With r2SCAN+rVV10, we obtain for hexagonal InZrSbO6 (space group P6322) a ΔEf of -2.29 eV atom⁻¹.
Calculations on tetragonal NiZrSe5 (space group I4/mmm) with r2SCAN+rVV10 yield a ΔEf of -0.61 eV atom⁻¹.
With GGA-PBEsol, we obtain for cubic PrPtPb (space group F-43m) a ΔEf of -0.73 eV atom⁻¹.
With r2SCAN meta-GGA, we obtain for monoclinic V2Cr3Si (space group P2/m) a ΔEf of -0.08 eV atom⁻¹.
With r2SCAN meta-GGA, we obtain for cubic RaO (space group Fm-3m) a ΔEf of -2.53 eV atom⁻¹.
Calculations on orthorhombic Al(NO3)2F (space group Pmn21) with r2SCAN+rVV10 yield a ΔEf of -1.23 eV atom⁻¹.
Calculations on monoclinic CaVO3F (space group C2/m) with r2SCAN meta-GGA yield a ΔEf of -3.12 eV atom⁻¹.
Calculations on RhVOF4 (space group Cc) with r2SCAN+U yield a ΔEf of -2.32 eV atom⁻¹.